DFT results

According to PBEsol on HSE06 geometries, Mg on C's site next to Sn on C's site in C [Fd-3m] (charge +2, spin 1, about C3v symmetry, nucleus: Sn with 6 C at 2.01 to 2.29 Å and 1 Mg at 2.25 Å, part of the defect, 2.01 Å from the atom with the most spin) (remark: probably depends on the cell's size; the isotropic part lacks core polarization) has a ¹¹⁹Sn isotropic hyperfine parameter of 367 MHz and an anisotropic ¹¹⁹Sn hyperfine coupling constant b (A∥ = a + 2b) of 15.7 MHz.